ωB97X-D3(BJ) run on the product complex of the gas-phase protolysis NiCl2 + HBr → NiBrCl + HCl, triplet finished: r_H–Cl (bond formed during the reaction) = 1.29 angstrom, Mayer bond order for the hydrogen–chlorine bond established in the course of the reaction = 0.94
ωB97X-D3(BJ) run on the reactant complex of the gas-phase protolysis MoOCl3 + (CH3)3CNH2 → MoO((CH3)3CNH)Cl2 + HCl, doublet finished: r_H–Cl (bond formed during the reaction) = 2.52 angstrom, Mayer bond order for the hydrogen–chlorine bond established in the course of the reaction = 0.03
ωB97X-D3(BJ) run on Sn(CH₃O)Cl₃ + CH₃OH → Sn(CH₃O)₂Cl₂ + HCl protolysis transition state in the gas phase, along the singlet reaction coordinate finished: r(H–Cl) for the bond being formed = 1.44 angstrom, Mayer bond order of the incipient H···Cl bond = 0.67
ωB97X-D3(BJ) run on transition state of the gas-phase silylation Co(tmeda)Cl2 + SiH2Cl2 → Co(SiHCl2)(tmeda)Cl + HCl, quartet path; tmeda: tetramethylethylenediamine finished: r(H–Cl) for the bond being formed = 1.63 angstrom, Mayer bond order of the incipient H···Cl bond = 0.34
ωB97X-D3(BJ) run on VCl₄ + HI → VCl₃I + HCl protolysis transition state in the gas phase, reaction path with spin multiplicity 2 finished: r(H–Cl) for the bond being formed = 1.49 angstrom, Mayer bond order of the incipient H···Cl bond = 0.53
ωB97X-D3(BJ) run on post-reactive complex in the gas-phase reaction of WCl₄F with HF to give WCl₃F₂ and HCl, multiplicity = 2 finished: r_H–Cl (bond formed during the reaction) = 1.29 angstrom, Mayer bond order for the hydrogen–chlorine bond established in the course of the reaction = 0.93